With MACE-MPA-0 (machine-learned potential), we obtain for orthorhombic SiGe₂N₄ (space group Imma, no. 74) a mixing energy relative to Si₃N₄ and Ge₃N₄ in the Fd3̄m structure of -10.84 meV/atom.